1. BiSbAs2Se2 in C2/m: MACE-MPA-0 (machine-learned potential) (remark: doubtful: it includes the strain energy of another functional's geometry) mixing energy relative to BiAsSe and SbAsSe in the C2/m structure -1.020 meV atom⁻¹